We ran DFT (r2SCAN) on Ca migration by the vacancy mechanism in V2N in P-31m (on V's site, paired with a vacancy of V, rich limits set by the pure elements or spontaneous vacancies, ignoring other compounds) (remark: this method missed its lab check; diffusion in real samples may be far faster) and found that its Ea for diffusion, equilibrium cv, V-rich is 4.87 eV and its Ea for diffusion, equilibrium cv, N-rich is 3.22 eV.
When the band of the O-H stretch of hydrogen-bonded OH bonded to Si (the higher in wavenumber of 2 such; one mode per cell) at the reacting site after the step O-SiMe3* + SiH2(NEt2)2 → O-SiH2(NEt2)* + SiMe3(NEt2) (earlier: SiMe3(NMe2) binds at O-H and loses NMe2 as HNMe2) on alpha-cristobalite SiO₂ (101) surface carrying 4.9 × 10¹⁴ single silanols/cm² (1.6 nm² surface cell) is calculated with DFT (PBEsol) (remark: not checked against measurements; the product may have lower forms), the IIR per cell (E ⊥ surface) is 21 km/mol.
When the wet-etch step in which HF and H₃O⁺ in water jointly break the Si-Ge bond of the SiGe cluster model Si(GeH₃)₃-GeH₃ (microsolvated by 3 additional H2O, c(preassociated etchant) = 1 mol/L, direct path without an adduct) is calculated with ωB97M-V/C-PCM//B3LYP-D4 (remark: this method missed its lab check), the Gibbs energy change ΔG for forming the prereaction complex from the separated reactants at 25 °C is 60.5 kJ mol⁻¹, the free-energy barrier from the separated reactants at 25 °C for forming Si–F and breaking Si–Ge with 3 H transfers is 176.4 kJ mol⁻¹ and the ΔG of the product complex vs. separated reactants (25 °C) is -5.2 kJ mol⁻¹.
We ran harmonic transition-state theory on r2SCAN+rVV10//rev-vdW-DF2 on the reaction Ni(CH2CHCH2)(Cp)* → Ni(Cp)* + CH2CHCH2* on Si-terminated NiSi2(111) precovered with 15.6 Ni per nm² (supercell area of 1.15 nm²) (remark: the same calculation in rev-vdW-DF2 missed its lab check on clean surfaces' barriers; DFT didn't follow the whole path) and found that its log10 kf(200 °C) in s⁻¹ is 4.4, its log10 kf(300 °C) in s⁻¹ is 6.0, its log10 kf(400 °C) in s⁻¹ is 7.1, its common logarithm of the rate constant of the back reaction in s⁻¹ per site, at 300 °C and unit coverages is 3.0 and its log10 of the reactive sticking probability at 300 °C is 0.0.
We ran hybrid DFT (HSE06) on interstitial O near the interface of HfO2 on Si(001) (0.6 Å into the Si from interface 2, the lower (001) face of Si against HfO2, bonded to 2 Si at charge 0, bonded to 1 Hf + 1 Si at charge -2) (remark: one site in one model; includes a wider rearrangement of the stack; its rebonding leaves an atom further out short of a bond; the defect moves or rebonds away from this site; its depth differs with its charge; this method missed its lab check) and found that its U_eff (q = -1) is -0.60 eV.
When the reaction cyclo[C(CH₃)(SiCl₃)CHCHCHCH]* → cyclo[C(CH₃)(SiCl₂)CHCHCHCH]* + Cl* on Si-terminated HfSi(210) (axes b < c < a) is calculated with rev-vdW-DF2 (remark: this method missed its lab check), the activation barrier relative to the adsorbed reactant is 0.78 eV and the transition-state level on the energy profile, with the gas-phase reactant as zero is -0.44 eV.
We ran HSE06 ΔSCF on an N atom (bonded to 4 Ga at 1.95 to 1.97 Å; 3.2 Å from the defect's centre; 3.4 Å into the GaN from the interface) at an N vacancy (charge +1; 4.4 Å into the GaN from the interface) in a stack of SiO₂/GaN(11̄00) (remark: atoms' shifts narrowly missed their lab check; one small model of the interface) and found that its N 1s BE shift vs. the same atom without the defect is 0.45 eV.
We ran DD-r2SCAN + one-dimensional multiphonon theory with HSE06 coupling on Hf-site Mg neighboring Hf-site Ti (Mg(Hf)–Ti(Hf)) in monoclinic HfO₂ (M_tot = 0 μ_B at q = 0, M_tot = 1 μ_B at q = -1, metastable state at q = 0) (remark: may be a broken-symmetry spin state; one charge is never the lowest (negative U); the carrier changes its orbital on the way; the host also self-traps holes; from an extrapolated curve; near or past the s-wave limit, so it only shows fast capture; such values missed their lab check badly, and real capture can be far faster) and found that its direct NMP hole capture cross section, 300 K, charge state -1 is 1.1e-12 cm².
We ran LAK on r2SCAN geometries on an O atom (bonded to 4 Zn; 3.15 Å from the defect) at interstitial H (charge +1; as a hydroxyl; nearest metals Zn at 2.3 Å, Zn at 2.4 Å, Zn at 2.5 Å, Zn at 2.6 Å and In at 2.8 Å) in amorphous mixed oxide of indium, gallium and zinc in the atomic proportions 1:3:6 (remark: such values missed their lab check; a learned potential made the glass; includes a lasting rearrangement of the glass) and found that its ¹⁷O quadrupole coupling C_Q (eQV_zz/h) is -1.80 MHz.
We ran hybrid DFT (HSE06) on interstitial H in a non-crystalline In-Ga-Sn mixed oxide (In:Ga:Sn = 4:1:1 by moles of metal) (structure 2, 155 atoms per cell) (remark: a learned potential made the glass; not checked against measurements; the RPA puts such levels lower in energy) and found that its charge transition level ε(+1/-1) below the CBM using the lowest-energy site of each charge state (-1 state restricted to the hydride) is -1.13 eV and its E_CBM − ε(+1/-1), each charge state in its own ground-state site is -0.52 eV.
When an O atom (bonded to 3 In and 1 Ga; 2.59 Å from the defect) at an O vacancy (charge 0; the missing O was bonded to 2 In and 2 Ga; nearest metals In at 1.8 Å, Ga at 1.8 Å, In at 2.1 Å, Ga at 2.3 Å and Ga at 3.7 Å) in amorphous ternary oxide containing indium and gallium in a mole ratio of 2 to 1 is calculated with LAK on r2SCAN geometries (remark: such values missed their lab check; a learned potential made the glass), the ¹⁷O quadrupole coupling C_Q (eQV_zz/h) is 3.80 MHz.
When a substitutional hafnium atom occupying the silicon site at the (0001) stacking fault of type I3 (T2) in Si in P6₃/mmc (net charge 0, measured from its energy on the bulk site) is calculated with r2SCAN (VASP) (remark: not checked against measurements; a lower structure may be missing), the site energy at 1.2 Å from the fault center (hexagonal stacking) is 0.322 eV, the segregation energy in a cubic-stacked layer 2.0 Å from the fault centre is -0.030 eV, the segregation energy in a cubic-stacked layer 4.3 Å from the fault centre is -0.024 eV, the site energy at 5.1 Å from the fault center (hexagonal stacking) is 0.317 eV and the site energy at 13.8 Å from the fault center (hexagonal stacking) is 0.001 eV.
We ran DFT (r2SCAN) on the substitutional Zr-Cl pair (both on Cu sites) in Cu in Fm3̄m (supercell of 108 sites, pair distance 4.59 Å, ideal sites 4.37 Å apart, 2 shared host neighbours) (remark: this method missed its lab check on indium's pairs in Cu and Ag) and found that its Eb (positive if bound) is 0.064 eV.
When a neutral S atom on Si's site in clean Si(001)-2×1 with its top two layers of Ge (2.36 nm² supercell) is calculated with HSE06-D3(BJ)//r2SCAN+rVV10 (remark: r2SCAN+rVV10 missed its lab check; its electronic state is in doubt; may include the trapping of the dopant's carrier), the E(layer 3, between dimer rows) − E(layer 9) is -0.64 eV, the energy change on moving the atom from the ninth to the third layer, beneath a dimer row is -1.51 eV and the E(layer 4, between dimer rows) − E(layer 9) is -0.23 eV.
We ran r2SCAN+rVV10//rev-vdW-DF2 on cyclo[C(CH)CCCCH(O)] adsorbed on Ir(100) (remark: the same calculation in rev-vdW-DF2 missed its lab check) and found that its formation energy taking CH₄(g), H₂O(g) and H₂(g) as reference states is 9.07 eV.
We ran RPBE//r2SCAN+rVV10 on the etch step *Al + *OH + HF(g) → *Al-F + H2O(g) (HF turning OH into H2O) on OH-terminated a-Al₂O₃, 7.2 OH/nm² (1.11 nm² supercell) (remark: not checked against measurements; a better way to the gas may need less; one patch of a glass that a learned potential made; other bonds change too; the surface is metastable, as it has a lower form) and found that its energy of the desorbed gaseous product relative to its adsorbed state is 0.52 eV.
When Ga-site Sc (Sc(Ga)) in GaAlSb₂ in P4̄m2 (atomically ordered alloy) is calculated with hybrid DFT (HSE06), the only stable charge state is 0.00 e.
When Hf-site Y neighboring a H interstitial (Y(Hf)–Hᵢ) in HfZrO₄ in Pc (ordered alloy, lowest-energy configuration for each charge state) is calculated with DFT (r2SCAN) (remark: the supercell may bias an open shell's anisotropy; not checked against measurements), the algebraically smallest eigenvalue of Pij, the elastic dipole tensor, in the +1 charge state with EF at the valence-band edge (positive if the crystal expands) is 8.2 eV, the elastic dipole P_mid (intermediate eigenvalue, positive for outward expansion of the crystal), charge +1, EF = VBM is 13.9 eV and the P_max(q = +1, EF = E_VBM), largest eigenvalue of the elastic dipole tensor (positive = expansion) is 14.7 eV.
We ran transition-state theory on rev-vdW-DF2//r2SCAN+rVV10 on the reaction O-H* + O-Ta(NtBu)(NEt2)2* → (O)2Ta(NtBu)(NEt2)* + HNEt2 (later ligand exchange; following O-H* + Ta(NtBu)(NEt2)3 → O-Ta(NtBu)(NEt2)2* + HNEt2; the grafted Ta is bonded to one O and one OH of the surface) on hydroxylated hexagonal La2O3(0001), with 10.0 OH per nm² (1.20 nm² cell) (remark: r2SCAN+rVV10 missed its lab check on barriers; may be largely strain; other bonds change too; the products lie above the transition state) and found that its log k (base 10, s⁻¹), 100 °C is 8.2, its log k (base 10, s⁻¹), 200 °C is 9.1, its log k (base 10, s⁻¹), 300 °C is 9.7 and its log k (base 10, s⁻¹), 400 °C is 10.1.
We ran RPBE ΔSCF on r2SCAN+rVV10 geometries on an O atom (bonded to Mo, and to Ti of the surface) of intact adsorbed MoOCl4 on clean TiN(100) surface (surface concentration Γ = 0.86 nm⁻²) (remark: its lab check passed, but had no case like this; partly dissociated, with a bond stretched by over 18%; may be in another magnetic state) and found that its O 1s binding energy (referenced to the Fermi level, calibrated to one measured line) is 529.30 eV.
When the third transition state in the aqueous cleavage of the Si-Si bond of SiHF-Si on an edge of a ten-atom cage cut from silicon and capped with H, as on a (100) face (a cluster model of silicon) by F⁻ with NH4⁺ (3 further explicit waters, etchant at 1 mol/L, its parts already together, associative path; at this point: Si-O forms) is calculated with B3LYP-D4/C-PCM, the Si–Si(leaving group) distance is 5.182 Å, the imaginary frequency magnitude is 51 cm^-1, the interatomic distance r(Si-O) for the developing bond is 2.364 Å and the ∠(forming bond, bond to LG) is 29 degrees.
When a Ga dangling bond with two Sb and one O back-bond near the Al₂O₃/Ga-terminated GaSb(001) interface (depth 0.0 Å in GaSb from interface 1, upper cation-terminated GaSb(001)/Al₂O₃ interface) is calculated with HISS (remark: one site in one model; the same calculation in HSE06 failed its lab check on Si and SiC), the U_eff (q = 0) is -0.19 eV.
We ran HSE06 ΔSCF on r2SCAN geometries on an O atom (neighbours Ga at 1.82 Å (which has 4 O), In at 2.11 Å (5 O), In at 2.12 Å (6 O); 2.75 Å from the defect) at an O vacancy (charge +2; the missing O was bonded to 1 In and 2 Ga; nearest metals In at 2.2 Å, Ga at 2.4 Å, Ga at 3.2 Å, In at 3.7 Å and Ga at 3.8 Å) in amorphous In-Ga-Zn oxide (In:Ga:Zn = 3:2:1) (remark: not checked against measurements; a learned potential made the glass; without the cell's charged background, about 0.2 eV higher per unit of positive charge) and found that its O 1s core-level binding energy shift relative to the O average in the defect-free film is 0.02 eV.
We ran DD-r2SCAN on Si-site Ge neighboring C-site O (Ge(Si)–O(C)) in 4H-SiC (charge-state-specific ground-state geometry) (remark: not checked against measurements) and found that its trace of the relaxation volume tensor for q = +2, EF at the VBM is 1.4 Å³, its defect relaxation volume in charge state +2 at EF = E_CBM is 2.4 Å³, its ∂E^f/∂ε_biax, (001) plane, tensile ε > 0, q = +2, EF = VBM is -92 meV/% and its formation energy change per unit tensile strain under [100] uniaxial stress, q = +2, EF at the valence band maximum is -37 meV/%.